DFT results

formula & system & method & remark & intrinsic-atomic-orbital (IAO) charge of O (ground state) [e] \\
\hline
SiO$_{2}$/Si(001) under 1.5% biaxial compressive strain & O atom (bonded to 2 Si at 1.64 to 1.68 Å with an angle of 135°; 3.0 Å from the defect's centre; 0.4 Å into the Si from the interface) at a Si vacancy (charge -1; spin moment 1 μB; 2.1 Å into the Si from the interface) in a stack & HSE06 & one small model of the interface & -0.89 \\
4H-SiC(1$\bar{1}$00)/SiO$_{2}$ interface structure & O atom (bonded to 1 C at 1.43 Å and 2 Si at 1.76 to 1.78 Å; 2.0 Å from the defect's centre; 0.7 Å into the amorphous SiO2 from the interface) at a Si dangling bond (backed by three C) with added H (charge +1; spin moment 1 μB; 0.5 Å into the amorphous SiO2 from the interface) in a stack & HSE06 & one small model of the interface; the defect has rebonded away from its first site & -0.54 \\
a-Hf$_{0.5}$Zr$_{0.5}$O$_{2}$ on a-SiO$_{2}$ & O atom (bonded to 1 Si at 1.60 Å and 1 Hf at 2.00 Å with an angle of 101°; 2.3 Å from the defect's centre; 1.4 Å into the amorphous SiO2 from the interface) at interstitial H (charge -1; 2.5 Å into the amorphous SiO2 from the interface) in a stack & HSE06 & one small model of the interface & -0.86 \\
HfO$_{2}$ film on the Si(001) substrate & O atom (bonded to 2 Hf at 1.96 to 1.99 Å with an angle of 128°; 4.0 Å from the defect's centre; 2.4 Å into the amorphous HfO2 from the interface) at an O vacancy (charge 0; 3.2 Å into the amorphous HfO2 from the interface) in a stack & HSE06 & one small model of the interface & -0.78 \\
Hf$_{0.5}$Zr$_{0.5}$O$_{2}$ on Si(001) with an interfacial SiO$_{2}$ layer & O atom (bonded to 3 Zr at 2.04 to 2.48 Å and 1 Hf at 2.07 Å; 0.2 Å from the defect's centre; 2.7 Å into the amorphous Hf0.5Zr0.5O2 from the SiO2/Hf0.5Zr0.5O2 interface nearest the channel's lower face) at an O vacancy (charge +2; 2.8 Å into the amorphous Hf0.5Zr0.5O2 from the SiO2/Hf0.5Zr0.5O2 interface nearest the channel's lower face) in a stack & HSE06 & one small model of the interface; atoms move off their sites; the defect has rebonded away from its first site & -0.81 \\
4H-SiC(0001)/Al$_{2}$O$_{3}$ interface structure & O atom (bonded to 4 Al at 1.87 to 2.20 Å; 4.7 Å from the defect's centre; 4.0 Å into the amorphous Al2O3 from the interface at the C face (000-1) of 4H-SiC) at an O vacancy (charge +2; 1.8 Å into the amorphous Al2O3 from the interface at the C face (000-1) of 4H-SiC) in a stack & HSE06 & one small model of the interface; includes a wider rearrangement of the stack; atoms move off their sites & -0.85 \\
monoclinic HfO2(001) on amorphous SiO2 & O atom (bonded to 1 Si at 1.59 Å and 1 Hf at 1.96 Å with an angle of 154°; 3.2 Å from the defect's centre; 1.5 Å into the amorphous SiO2 from the interface) at an O vacancy with added 2 H (charge 0; 1.2 Å into the monoclinic HfO2 from the interface) in a stack & HSE06 & one small model of the interface & -0.82 \\
GeO$_{2}$ film on the Ge(001) substrate & O atom (bonded to 2 Ge at 1.73 to 1.80 Å with an angle of 140°; 3.7 Å from the defect's centre; 1.8 Å into the amorphous GeO2 from the interface) at a Ge dangling bond (backed by three Ge) (charge -1; 0.6 Å into the Ge from the interface) in a stack & HSE06 & one small model of the interface & -0.82 \\
a-SiO$_{2}$ on a-InGaZnO$_{4}$ (model 2) & O atom (bonded to 1 O at 1.19 Å; 2.4 Å from the defect's centre; 2.4 Å into the amorphous InGaZnO4 from the interface) at a Ga vacancy with added H (charge +2; spin moment 2 μB; 2.2 Å into the amorphous InGaZnO4 from the interface) in a stack & HSE06 & one small model of the interface; includes a wider rearrangement of the stack; atoms move off their sites & 0.01 \\